Calculated properties

At the HSE06 ΔSCF on r2SCAN+rVV10 geometries level, an N atom (in C11H24HfN3; bonded to 2 C and Hf; N-C 1.44 to 1.45 Å, N-Hf 2.01 Å) of reacted HfCp(NMe2)3 (turned into C11H24HfN3 (with H from the slab, on O)) on hydroxylated anatase TiO2(001) slab with 4.7 terminally bound OH per nm² of surface (coverage 0.78 per nm²) (remark: its lab check passed, but had no case like this; the real surface's full reconstruction is left out; other products may be lower) shows a N 1s BE (vs. E_vac of the adsorbate-free surface, one-point calibration to experiment) of 402.73 eV.